Computed values

Calculations on AlCoNbLi (space group F-43m) with SG4 (remark: without LO-TO splitting) yield a maximum zone-center phonon frequency (no LO-TO splitting) of 507 cm⁻¹.
Calculations on hexagonal vanadium diboride (-1.6% (0001) biaxial strain) with PET-OMat-S (machine-learned potential) (remark: without LO-TO splitting) yield a maximum zone-center phonon frequency (no LO-TO splitting) of 974 cm⁻¹.
With SevenNet-0+D3(BJ) (machine-learned potential), we obtain for BaCdH4F8 (space group F222) (remark: without LO-TO splitting) a maximum zone-center phonon frequency (no LO-TO splitting) of 1574 cm⁻¹.
With PET-OMAD-S (machine-learned potential), we obtain for Sn4PdAu2 (space group R-3m) (remark: without LO-TO splitting) a maximum zone-center phonon frequency (no LO-TO splitting) of 182 cm⁻¹.
With MACE-MPA-0 (machine-learned potential), we obtain for BiAlMg2O6 (space group R3) (remark: without LO-TO splitting) a maximum zone-center phonon frequency (no LO-TO splitting) of 599 cm⁻¹.
Calculations on Ni5Si (space group P-62m) with MACE-MPA-0 (machine-learned potential) (remark: without LO-TO splitting) yield a maximum zone-center phonon frequency (no LO-TO splitting) of 308 cm⁻¹.
Calculations on GaAlPt2Ca (space group P4/nmm) with DFT (PBEsol) (remark: without LO-TO splitting) yield a maximum zone-center phonon frequency (no LO-TO splitting) of 337 cm⁻¹.
With SevenNet-0 (machine-learned potential), we obtain for LiAlSe2 (space group R3m) (remark: without LO-TO splitting) a maximum zone-center phonon frequency (no LO-TO splitting) of 455 cm⁻¹.